Relaxed structures from a DFT study of the reaction N-SiH2(NH2)* + NH3 → N-SiH(NH2)2* + H2 (co-reactant's ligand exchange; following N-H* + SiH2(NEt2)2 → N-SiH2(NEt2)* + HNEt2 and then N-SiH2(NEt2)* + NH3 → N-SiH2(NH2)* + HNEt2; the grafted Si is bonded to one NH of the surface) on β-Si3N4(0001) with 6.0 NH2 and 6.0 NH per nm²

They can include metastable forms, forms that only their symmetry keeps from distorting, and reference structures, such as a clean host or a free molecule. Many lattices were held, and may come from another functional. Learned potentials proposed many of the starting structures, and made any amorphous part.

A slab (48 H, 70 N and 46 Si atoms), relaxed in r2SCAN+rVV10 with the first 60 atoms held:
164
Lattice="13.1581 0 0 -6.5791 11.3953 0 0 0 25" pbc="T T F"
H 10.907 0.976 6
H 6.859 1.361 6
H 1.971 1.461 6
H 4.328 4.775 6
H 0.28 5.159 6
H 8.55 5.26 6
H -2.251 8.573 6
H 6.859 8.958 6
H 1.971 9.058 6
H 4.546 1.866 6.36
H -0.657 2.727 6.36
H 9.269 3.005 6.359
H -2.033 5.664 6.36
H 5.922 6.525 6.36
H 2.689 6.803 6.359
H 4.546 9.463 6.36
H -0.657 10.323 6.36
H -3.89 10.602 6.359
N 8.772 0 7.197
Si 10.487 0.212 7.197
Si 7.731 1.379 7.197
Si 1.52 2.207 7.197
N -0.203 2.392 7.197
N 4.609 2.426 7.197
N 8.752 2.779 7.197
N 2.193 3.798 7.197
Si 3.908 4.011 7.197
Si 1.152 5.177 7.197
Si 8.099 6.006 7.197
N -1.97 6.225 7.197
N 6.376 6.191 7.197
N 2.173 6.577 7.197
N -4.386 7.597 7.197
Si -2.672 7.809 7.197
Si 7.731 8.975 7.197
Si 1.52 9.804 7.197
N -0.203 9.989 7.197
N 4.609 10.023 7.197
N -4.406 10.375 7.197
N 4.386 0 8.649
N 10.985 1.02 8.649
N 1.97 1.372 8.649
N 6.783 1.406 8.649
Si 5.059 1.591 8.649
Si -1.152 2.42 8.649
Si 9.251 3.586 8.649
N -2.193 3.799 8.649
N 4.406 4.818 8.649
N 0.203 5.205 8.649
N 8.549 5.171 8.649
Si -1.52 5.389 8.649
Si 5.427 6.218 8.649
Si 2.672 7.384 8.649
N 4.386 7.597 8.649
N -2.173 8.617 8.649
N 1.97 8.969 8.649
N 6.782 9.003 8.649
Si 5.059 9.188 8.649
Si -1.152 10.017 8.649
Si -3.908 11.183 8.649
Si 10.492 0.201 10.101
Si 7.739 1.389 10.102
Si 1.506 2.208 10.101
N -0.219 2.392 10.094
N 4.618 2.413 10.094
N 8.76 2.791 10.094
N 2.193 3.799 10.132
Si 3.915 3.998 10.101
Si 1.159 5.189 10.102
Si 8.085 6.006 10.102
N -1.961 6.212 10.094
N 6.36 6.191 10.094
N 2.182 6.591 10.093
N -4.385 7.597 10.133
Si -2.664 7.798 10.102
Si 7.74 8.987 10.1
Si 1.505 9.802 10.105
N -0.219 9.988 10.093
N 4.618 10.01 10.093
N -4.4 10.39 10.094
N 2.193 11.393 10.131
N 4.384 0.002 11.641
N 10.993 1.001 11.554
N 1.95 1.376 11.556
N 6.796 1.42 11.555
Si 5.078 1.587 11.555
Si -1.162 2.408 11.556
Si 9.245 3.601 11.556
N -2.193 3.798 11.646
N 4.414 4.798 11.555
N 0.216 5.221 11.556
N 8.53 5.175 11.557
Si -1.506 5.385 11.555
Si 5.416 6.205 11.555
Si 2.668 7.401 11.553
N 4.387 7.598 11.649
N -2.169 8.601 11.556
N 1.944 8.969 11.564
N 6.795 9.017 11.555
Si 5.077 9.184 11.55
Si -1.166 10.008 11.553
Si -3.913 11.2 11.555
N -0.156 2.423 12.937
N 4.57 2.45 12.938
N 8.752 2.724 12.937
N 6.425 6.224 12.934
N -2.021 6.25 12.935
N 2.197 6.507 12.936
N -0.165 10.029 12.933
N 4.562 10.052 12.931
N -4.402 10.322 12.937
Si 10.474 0.232 13.018
Si 7.722 1.362 13.021
Si 1.538 2.208 13.02
Si 3.903 4.018 13.019
Si 1.146 5.155 13.017
Si 8.119 6.007 13.02
Si -2.68 7.825 13.02
Si 7.726 8.96 13.014
Si 1.525 9.816 13.028
N 2.197 3.796 13.182
N -4.387 7.599 13.187
N 2.194 11.394 13.172
H 4.16 1.817 13.626
H 9.508 2.677 13.622
H -0.496 3.099 13.623
H -2.437 5.617 13.62
H 2.986 6.404 13.581
H 6.075 6.887 13.626
H 4.166 9.408 13.611
H -3.64 10.271 13.615
H -0.51 10.699 13.621
H 1.829 7.916 14.239
N 10.913 1.13 14.423
N 6.734 1.281 14.432
N 2.103 1.376 14.424
N 4.341 4.934 14.413
N 0.145 5.102 14.422
N 8.676 5.174 14.426
N -2.237 8.725 14.426
N 1.977 8.914 14.423
N 6.72 8.929 14.436
H -0.524 5.852 14.537
H 6.13 9.749 14.538
H 1.799 0.422 14.559
H 11.891 1.348 14.558
H 6.077 2.029 14.605
H 8.372 4.219 14.559
H 5.317 5.142 14.565
H -1.254 8.927 14.56
H 10.477 0.801 15.276
H 7.224 1.003 15.273
H 2.05 1.911 15.281
H 3.866 4.696 15.273
H 0.647 4.927 15.284
H 8.624 5.707 15.284
H -2.661 8.394 15.283
H 7.269 8.791 15.277
H 4.695 8.39 15.712
Si 2.465 9.262 16.016
H 2.547 10.749 16.125
N 3.911 8.405 16.353
H 1.513 8.814 17.07
H 4.205 8.225 17.301

A slab (48 H, 70 N and 46 Si atoms), relaxed in r2SCAN+rVV10 with the first 60 atoms held:
164
Lattice="13.1581 0 0 -6.5791 11.3953 0 0 0 25" pbc="T T F"
H 10.907 0.976 6
H 6.859 1.361 6
H 1.971 1.461 6
H 4.328 4.775 6
H 0.28 5.159 6
H 8.55 5.26 6
H -2.251 8.573 6
H 6.859 8.958 6
H 1.971 9.058 6
H 4.546 1.866 6.36
H -0.657 2.727 6.36
H 9.268 3.005 6.359
H -2.033 5.664 6.36
H 5.922 6.525 6.36
H 2.69 6.803 6.359
H 4.546 9.463 6.36
H -0.657 10.323 6.36
H -3.89 10.602 6.359
N 8.772 0 7.197
Si 10.487 0.212 7.197
Si 7.731 1.378 7.197
Si 1.52 2.207 7.197
N -0.203 2.392 7.197
N 4.609 2.426 7.197
N 8.752 2.779 7.197
N 2.193 3.798 7.197
Si 3.908 4.011 7.197
Si 1.152 5.177 7.197
Si 8.099 6.006 7.197
N -1.97 6.225 7.197
N 6.376 6.19 7.197
N 2.173 6.577 7.197
N -4.386 7.597 7.197
Si -2.672 7.809 7.197
Si 7.731 8.975 7.197
Si 1.52 9.804 7.197
N -0.203 9.989 7.197
N 4.609 10.023 7.197
N -4.406 10.375 7.197
N 4.386 0 8.649
N 10.985 1.02 8.649
N 1.97 1.372 8.649
N 6.782 1.406 8.649
Si 5.059 1.591 8.649
Si -1.152 2.42 8.649
Si 9.251 3.586 8.649
N -2.193 3.798 8.649
N 4.406 4.818 8.649
N 0.203 5.205 8.649
N 8.549 5.171 8.649
Si -1.52 5.39 8.649
Si 5.427 6.218 8.649
Si 2.672 7.384 8.649
N 4.386 7.597 8.649
N -2.173 8.617 8.649
N 1.97 8.969 8.649
N 6.782 9.003 8.649
Si 5.059 9.188 8.649
Si -1.152 10.017 8.649
Si -3.908 11.183 8.649
Si 10.492 0.2 10.101
Si 7.738 1.389 10.103
Si 1.505 2.208 10.102
N -0.22 2.392 10.095
N 4.618 2.413 10.095
N 8.76 2.791 10.094
N 2.192 3.799 10.132
Si 3.914 3.998 10.101
Si 1.158 5.189 10.102
Si 8.086 6.006 10.102
N -1.962 6.212 10.094
N 6.361 6.191 10.094
N 2.182 6.59 10.094
N -4.386 7.597 10.132
Si -2.665 7.798 10.102
Si 7.739 8.988 10.102
Si 1.505 9.803 10.103
N -0.219 9.988 10.093
N 4.617 10.01 10.095
N -4.399 10.39 10.095
N 2.193 11.393 10.132
N 4.384 0.003 11.643
N 10.99 1.001 11.555
N 1.951 1.376 11.556
N 6.798 1.419 11.555
Si 5.08 1.588 11.556
Si -1.164 2.407 11.556
Si 9.244 3.599 11.557
N 10.963 3.797 11.646
N 4.41 4.802 11.554
N 0.215 5.223 11.556
N 8.531 5.175 11.556
Si -1.507 5.384 11.555
Si 5.418 6.206 11.554
Si 2.67 7.4 11.553
N 4.388 7.599 11.648
N -2.168 8.6 11.556
N 1.945 8.968 11.562
N 6.796 9.018 11.557
Si 5.077 9.186 11.554
Si -1.166 10.009 11.552
Si -3.912 11.2 11.555
N -0.156 2.424 12.935
N 4.568 2.455 12.936
N 8.747 2.726 12.937
N -2.022 6.248 12.936
N 6.423 6.221 12.936
N 2.194 6.511 12.939
N -0.165 10.03 12.932
N 4.562 10.055 12.934
N -4.402 10.322 12.938
Si 10.473 0.234 13.021
Si 7.717 1.365 13.029
Si 1.538 2.209 13.018
Si 3.901 4.021 13.016
Si 1.145 5.157 13.017
Si 8.117 6.006 13.019
Si -2.683 7.823 13.017
Si 7.725 8.962 13.02
Si 1.526 9.816 13.019
N 2.195 3.798 13.182
N -4.387 7.598 13.186
N 2.192 11.394 13.183
H 4.171 1.821 13.63
H 9.502 2.681 13.624
H -0.497 3.1 13.62
H -2.446 5.615 13.616
H 2.986 6.4 13.579
H 6.083 6.902 13.617
H 4.205 9.416 13.64
H -3.644 10.277 13.621
H -0.501 10.722 13.604
H 1.846 7.922 14.281
N 10.91 1.146 14.417
N 6.732 1.277 14.43
N 2.098 1.375 14.425
N 4.336 4.937 14.417
N 0.143 5.101 14.422
N 8.676 5.174 14.426
N -2.225 8.722 14.423
N 1.97 8.925 14.431
N 6.72 8.896 14.427
H -0.531 5.846 14.536
H -1.237 8.921 14.519
H 1.785 0.422 14.55
H 11.891 1.351 14.553
H 6.083 2.017 14.646
H 8.368 4.219 14.558
H 5.317 5.142 14.552
H 6.083 9.666 14.581
H 7.144 0.834 15.245
H 10.474 0.826 15.272
H 2.017 1.907 15.282
H 3.898 4.628 15.275
H 0.645 4.922 15.283
H 8.612 5.707 15.283
H -2.618 8.362 15.284
H 7.217 8.661 15.277
Si 2.318 9.399 16.025
H 3.6 10.142 16.184
N 1.139 10.511 16.635
H 0.171 10.216 16.654
H 2.437 8.135 16.807
H 1.358 11.006 17.49

A slab (51 H, 71 N and 46 Si atoms), relaxed in r2SCAN+rVV10 with the first 60 atoms held:
168
Lattice="13.1581 0 0 -6.5791 11.3953 0 0 0 25" pbc="T T F"
H 10.907 0.976 6
H 6.859 1.361 6
H 1.971 1.461 6
H 4.328 4.775 6
H 0.28 5.159 6
H 8.55 5.26 6
H -2.251 8.573 6
H 6.859 8.958 6
H 1.971 9.058 6
H 4.546 1.866 6.36
H -0.657 2.727 6.36
H 9.268 3.005 6.359
H -2.033 5.664 6.36
H 5.922 6.525 6.36
H 2.69 6.803 6.359
H 4.546 9.463 6.36
H -0.657 10.323 6.36
H -3.89 10.602 6.359
N 8.772 0 7.197
Si 10.487 0.212 7.197
Si 7.731 1.378 7.197
Si 1.52 2.207 7.197
N -0.203 2.392 7.197
N 4.609 2.426 7.197
N 8.752 2.779 7.197
N 2.193 3.798 7.197
Si 3.908 4.011 7.197
Si 1.152 5.177 7.197
Si 8.099 6.006 7.197
N -1.97 6.225 7.197
N 6.376 6.19 7.197
N 2.173 6.577 7.197
N -4.386 7.597 7.197
Si -2.672 7.809 7.197
Si 7.731 8.975 7.197
Si 1.52 9.804 7.197
N -0.203 9.989 7.197
N 4.609 10.023 7.197
N -4.406 10.375 7.197
N 4.386 0 8.649
N 10.985 1.02 8.649
N 1.97 1.372 8.649
N 6.782 1.406 8.649
Si 5.059 1.591 8.649
Si -1.152 2.42 8.649
Si 9.251 3.586 8.649
N -2.193 3.798 8.649
N 4.406 4.818 8.649
N 0.203 5.205 8.649
N 8.549 5.171 8.649
Si -1.52 5.39 8.649
Si 5.427 6.218 8.649
Si 2.672 7.384 8.649
N 4.386 7.597 8.649
N -2.173 8.617 8.649
N 1.97 8.969 8.649
N 6.782 9.003 8.649
Si 5.059 9.188 8.649
Si -1.152 10.017 8.649
Si -3.908 11.183 8.649
N 8.772 -0.001 10.134
Si 10.494 0.2 10.103
Si 7.737 1.389 10.103
Si 1.505 2.208 10.102
N -0.219 2.392 10.094
N 4.616 2.413 10.094
N 8.759 2.792 10.093
N 2.193 3.798 10.132
Si 3.914 3.999 10.102
Si 1.159 5.189 10.102
Si 8.086 6.007 10.101
N -1.961 6.212 10.094
N 6.361 6.189 10.094
N 2.184 6.589 10.094
N -4.386 7.598 10.131
Si -2.665 7.797 10.102
Si 7.737 8.988 10.102
Si 1.506 9.804 10.102
N -0.218 9.989 10.093
N 4.617 10.009 10.096
N -4.401 10.39 10.094
N 4.381 0 11.644
N 10.995 1.001 11.556
N 1.948 1.375 11.558
N 6.791 1.42 11.558
Si 5.071 1.586 11.555
Si -1.162 2.409 11.555
Si 9.248 3.603 11.553
N -2.192 3.799 11.643
N 4.414 4.798 11.557
N 0.218 5.223 11.557
N 8.535 5.176 11.553
Si -1.503 5.386 11.555
Si 5.42 6.204 11.557
Si 2.672 7.398 11.554
N 4.39 7.597 11.65
N -2.167 8.601 11.555
N 1.952 8.969 11.557
N 6.795 9.018 11.557
Si 5.076 9.186 11.559
Si -1.166 10.008 11.551
Si -3.916 11.198 11.557
N -0.158 2.432 12.938
N 4.56 2.444 12.942
N 8.755 2.727 12.933
N 6.427 6.216 12.936
N -2.015 6.251 12.936
N 2.193 6.515 12.941
N -0.157 10.028 12.926
N 4.559 10.053 12.943
N -4.406 10.32 12.939
Si 10.475 0.235 13.022
Si 7.724 1.367 13.017
Si 1.535 2.209 13.021
Si 3.901 4.02 13.019
Si 1.148 5.16 13.019
Si 8.122 6.006 13.018
Si -2.676 7.824 13.019
Si 7.726 8.955 13.018
Si 1.535 9.813 13.014
N 8.771 0.004 13.176
N 2.196 3.797 13.181
N -4.381 7.596 13.181
H 4.123 1.814 13.617
H 9.521 2.669 13.608
H -0.482 3.137 13.603
H -2.437 5.619 13.618
H 2.977 6.417 13.591
H 6.091 6.9 13.616
H 4.156 9.42 13.633
H -3.648 10.275 13.621
H -0.51 10.679 13.627
H 1.844 7.954 14.323
N 10.901 1.158 14.41
N 2.096 1.373 14.426
N 4.34 4.931 14.419
N 0.142 5.095 14.419
N 8.686 5.174 14.422
N -2.232 8.725 14.426
N 6.72 8.867 14.419
N 2.012 8.956 14.436
H 1.783 0.418 14.543
N 6.744 1.323 14.452
H 11.851 1.475 14.533
H 6.052 2.062 14.514
H 5.319 5.148 14.548
H -0.531 5.838 14.545
H 8.383 4.219 14.553
H -1.249 8.918 14.577
H 6.039 9.598 14.569
H 10.45 0.911 15.28
H 7.319 1.317 15.289
H 1.999 1.895 15.288
H 3.909 4.622 15.28
H 0.624 4.877 15.282
H 8.623 5.705 15.281
H -2.675 8.402 15.276
H 7.195 8.621 15.277
Si 1.844 9.558 16.037
H -0.179 10.844 16.045
H 5.75 11.296 16.052
H 2.782 10.701 16.186
N 0.304 10.116 16.556
H 2.212 8.465 16.972
H -0.351 9.47 16.971
N 5.86 11.199 17.057
H 6.71 10.667 17.209
H 5.091 10.616 17.371

A slab (51 H, 71 N and 46 Si atoms), relaxed in r2SCAN+rVV10 with the first 60 atoms held:
168
Lattice="13.1581 0 0 -6.5791 11.3953 0 0 0 25" pbc="T T F"
H 10.907 0.976 6
H 6.859 1.361 6
H 1.971 1.461 6
H 4.328 4.775 6
H 0.28 5.159 6
H 8.55 5.26 6
H -2.251 8.573 6
H 6.859 8.958 6
H 1.971 9.058 6
H 4.546 1.866 6.36
H -0.657 2.727 6.36
H 9.268 3.005 6.359
H -2.033 5.664 6.36
H 5.922 6.525 6.36
H 2.69 6.803 6.359
H 4.546 9.463 6.36
H -0.657 10.323 6.36
H -3.89 10.602 6.359
N 8.772 0 7.197
Si 10.487 0.212 7.197
Si 7.731 1.378 7.197
Si 1.52 2.207 7.197
N -0.203 2.392 7.197
N 4.609 2.426 7.197
N 8.752 2.779 7.197
N 2.193 3.798 7.197
Si 3.908 4.011 7.197
Si 1.152 5.177 7.197
Si 8.099 6.006 7.197
N -1.97 6.225 7.197
N 6.376 6.19 7.197
N 2.173 6.577 7.197
N -4.386 7.597 7.197
Si -2.672 7.809 7.197
Si 7.731 8.975 7.197
Si 1.52 9.804 7.197
N -0.203 9.989 7.197
N 4.609 10.023 7.197
N -4.406 10.375 7.197
N 4.386 0 8.649
N 10.985 1.02 8.649
N 1.97 1.372 8.649
N 6.782 1.406 8.649
Si 5.059 1.591 8.649
Si -1.152 2.42 8.649
Si 9.251 3.586 8.649
N -2.193 3.798 8.649
N 4.406 4.818 8.649
N 0.203 5.205 8.649
N 8.549 5.171 8.649
Si -1.52 5.39 8.649
Si 5.427 6.218 8.649
Si 2.672 7.384 8.649
N 4.386 7.597 8.649
N -2.173 8.617 8.649
N 1.97 8.969 8.649
N 6.782 9.003 8.649
Si 5.059 9.188 8.649
Si -1.152 10.017 8.649
Si -3.908 11.183 8.649
Si 10.484 0.195 10.076
Si 7.733 1.383 10.1
Si 1.51 2.208 10.103
N -0.216 2.395 10.094
N 4.611 2.41 10.094
N 8.764 2.786 10.1
N 2.193 3.798 10.13
Si 3.913 3.997 10.102
Si 1.163 5.19 10.1
Si 8.084 6.008 10.102
N -1.963 6.215 10.093
N 6.358 6.185 10.098
N 2.182 6.592 10.097
N 8.77 7.597 10.127
Si -2.668 7.802 10.102
Si 7.737 8.987 10.105
Si 1.502 9.798 10.11
N -0.222 9.988 10.097
N 4.621 10.012 10.099
N -4.403 10.39 10.095
N 2.192 11.391 10.112
N 10.981 1.024 11.522
N 6.785 1.407 11.545
Si -1.158 2.423 11.549
Si -1.5 5.393 11.549
N 1.937 1.371 11.561
Si 5.07 1.584 11.557
Si 9.25 3.605 11.552
N -2.188 3.807 11.643
N 4.403 4.796 11.559
N 0.216 5.207 11.552
N 8.543 5.183 11.559
Si 5.408 6.199 11.559
Si 2.661 7.407 11.563
N -2.175 8.602 11.553
N 1.951 8.978 11.566
N 6.795 9.011 11.561
Si 5.08 9.179 11.561
Si -1.163 10.006 11.562
Si -3.919 11.195 11.561
N 4.385 7.597 11.657
N -2.201 11.393 11.652
Si 10.419 0.192 12.897
N 4.569 2.454 12.941
N 8.746 2.729 12.932
N 6.417 6.196 12.941
N -2.008 6.262 12.93
N 2.17 6.515 12.934
N -0.164 9.994 12.942
N 4.591 10.074 12.943
N -4.421 10.324 12.944
Si 7.704 1.371 13.017
Si 1.523 2.195 13.029
N -0.19 2.394 12.965
Si 3.885 4.019 13.024
Si 1.143 5.16 13.016
Si 8.111 6.023 13.012
Si -2.677 7.834 13.022
Si 7.711 8.96 13.037
N 8.752 0.013 13.082
Si 1.533 9.798 13.061
N 2.175 3.784 13.177
N -4.379 7.6 13.168
H 4.168 1.819 13.632
H -0.482 3.133 13.611
H 2.911 6.49 13.636
H 6.088 6.893 13.614
H -3.663 10.285 13.627
H -2.29 5.622 13.667
H 4.204 9.469 13.673
H -0.536 10.606 13.666
H 8.9 3.278 13.773
N 2.083 1.368 14.433
N 4.302 4.928 14.423
N 0.133 5.093 14.427
N -2.254 8.715 14.439
N 6.753 8.819 14.448
N 10.901 0.997 14.471
N 6.794 1.299 14.459
H 10.593 1.969 14.491
N 8.585 5.166 14.464
H 1.842 8.047 14.465
N 2.073 9.035 14.476
H 1.801 0.408 14.577
H 11.907 0.971 14.635
H 5.261 5.194 14.582
H -0.432 5.919 14.587
H 6.07 1.958 14.694
H -1.283 8.889 14.66
H 5.96 9.367 14.76
H 7.868 4.572 14.866
H 10.323 0.439 15.194
H 7.193 0.806 15.248
H 8.931 5.781 15.191
H 7.2 8.364 15.231
H 2.062 1.903 15.291
H 3.805 4.726 15.278
H 0.67 4.893 15.264
H -2.791 8.496 15.267
H 2.706 11.054 15.78
Si 2.584 9.462 16.133
N 4.363 9.511 16.35
H 2.503 7.97 16.564
H 4.728 8.695 16.832
H 4.697 10.336 16.836
N 1.394 9.945 17.317
H 1.313 10.902 17.627
H 1.077 9.288 18.014

A slab (51 H, 71 N and 46 Si atoms), relaxed in r2SCAN+rVV10 with the first 60 atoms held:
168
Lattice="13.1581 0 0 -6.5791 11.3953 0 0 0 25" pbc="T T F"
H 10.907 0.976 6
H 6.859 1.361 6
H 1.971 1.461 6
H 4.328 4.775 6
H 0.28 5.159 6
H 8.55 5.26 6
H -2.251 8.573 6
H 6.859 8.958 6
H 1.971 9.058 6
H 4.546 1.866 6.36
H -0.657 2.727 6.36
H 9.268 3.005 6.359
H -2.033 5.664 6.36
H 5.922 6.525 6.36
H 2.69 6.803 6.359
H 4.546 9.463 6.36
H -0.657 10.323 6.36
H -3.89 10.602 6.359
N 8.772 0 7.197
Si 10.487 0.212 7.197
Si 7.731 1.378 7.197
Si 1.52 2.207 7.197
N -0.203 2.392 7.197
N 4.609 2.426 7.197
N 8.752 2.779 7.197
N 2.193 3.798 7.197
Si 3.908 4.011 7.197
Si 1.152 5.177 7.197
Si 8.099 6.006 7.197
N -1.97 6.225 7.197
N 6.376 6.19 7.197
N 2.173 6.577 7.197
N -4.386 7.597 7.197
Si -2.672 7.809 7.197
Si 7.731 8.975 7.197
Si 1.52 9.804 7.197
N -0.203 9.989 7.197
N 4.609 10.023 7.197
N -4.406 10.375 7.197
N 4.386 0 8.649
N 10.985 1.02 8.649
N 1.97 1.372 8.649
N 6.782 1.406 8.649
Si 5.059 1.591 8.649
Si -1.152 2.42 8.649
Si 9.251 3.586 8.649
N -2.193 3.798 8.649
N 4.406 4.818 8.649
N 0.203 5.205 8.649
N 8.549 5.171 8.649
Si -1.52 5.39 8.649
Si 5.427 6.218 8.649
Si 2.672 7.384 8.649
N 4.386 7.597 8.649
N -2.173 8.617 8.649
N 1.97 8.969 8.649
N 6.782 9.003 8.649
Si 5.059 9.188 8.649
Si -1.152 10.017 8.649
Si -3.908 11.183 8.649
Si 10.486 0.196 10.078
Si 7.733 1.385 10.103
Si 1.509 2.207 10.103
N -0.217 2.394 10.095
N 4.613 2.41 10.094
N 8.763 2.787 10.099
N 2.193 3.796 10.13
Si 3.914 3.996 10.103
Si 1.162 5.189 10.1
Si 8.084 6.008 10.103
N -1.964 6.215 10.093
N 6.358 6.187 10.098
N 2.18 6.592 10.095
N 8.769 7.599 10.132
Si -2.668 7.802 10.103
Si 7.736 8.989 10.104
Si 1.502 9.799 10.108
N -0.222 9.988 10.096
N 4.622 10.012 10.097
N -4.401 10.39 10.095
N 2.193 11.392 10.119
N 10.984 1.019 11.526
N 6.79 1.406 11.55
Si -1.16 2.423 11.548
Si -1.502 5.392 11.549
N 1.936 1.369 11.561
Si 5.074 1.585 11.557
Si 9.247 3.605 11.552
N -2.19 3.806 11.643
N 4.404 4.797 11.558
N 0.214 5.205 11.552
N 8.541 5.183 11.561
Si 5.406 6.201 11.557
Si 2.659 7.408 11.559
N -2.173 8.6 11.558
N 1.949 8.979 11.562
N 6.795 9.018 11.563
Si 5.076 9.179 11.559
Si -1.161 10.006 11.563
Si -3.915 11.195 11.56
N 4.383 7.598 11.65
N -2.199 11.394 11.65
Si 10.411 0.195 12.904
N 4.563 2.455 12.935
N 8.747 2.724 12.928
N 6.414 6.208 12.938
N -2.013 6.255 12.932
N 2.171 6.512 12.926
N -0.162 10.001 12.943
N 4.562 10.062 12.941
N -4.409 10.319 12.944
Si 7.696 1.373 13.036
Si 1.529 2.197 13.027
N -0.185 2.403 12.965
Si 3.887 4.022 13.025
Si 1.144 5.16 13.014
Si 8.106 6.019 13.016
Si -2.675 7.83 13.027
Si 7.719 8.957 13.032
N 8.749 0.01 13.127
Si 1.533 9.791 13.06
N 2.177 3.786 13.179
N -4.38 7.597 13.186
H 4.178 1.821 13.635
H -0.469 3.159 13.596
H 2.903 6.507 13.637
H 6.077 6.895 13.616
H 4.092 9.446 13.616
H -3.649 10.276 13.624
H -2.323 5.614 13.657
H -0.526 10.627 13.66
H 8.959 3.239 13.776
H 11.986 1.179 14.41
N 2.079 1.366 14.432
N 4.306 4.924 14.424
N 0.137 5.092 14.426
H 1.75 8.029 14.438
N -2.236 8.71 14.442
N 6.718 8.857 14.425
N 2.091 8.986 14.443
N 10.981 0.979 14.453
N 6.797 1.33 14.473
N 8.579 5.16 14.465
H 1.8 0.405 14.574
H 10.489 1.85 14.646
H 5.258 5.208 14.591
H -0.448 5.904 14.582
H -1.256 8.875 14.632
H 5.961 9.501 14.596
H 6.052 1.971 14.684
H 7.887 4.507 14.819
H 10.696 0.227 15.186
H 7.122 0.746 15.25
H 8.832 5.789 15.217
H 2.065 1.899 15.29
H 3.796 4.751 15.278
H 0.672 4.9 15.266
H -2.728 8.444 15.284
H 7.137 8.521 15.28
H 3.557 10.493 15.762
Si 2.305 9.471 16.152
H 1.167 8.539 16.651
N 1.425 10.93 16.668
H 8.584 0.299 16.993
N 3.499 8.563 17.042
H 4.416 8.936 17.237
H 0.703 10.75 17.356
H 3.199 7.894 17.735
